DFT results

PBE+D3(BJ) predicts that LiScS2 (space group P3m1) (+0.5% equibiaxial strain in (0001)) has an a-axis length of 3.947 Å, a lattice constant c of 18.18 Å, a density of 2.357 g/cm^3, a mean nearest-neighbour distance of 2.395 Å, a shortest S–neighbor distance in the first coordination shell of 2.307 Å and a first-shell S bond distance (max.) of 2.787 Å.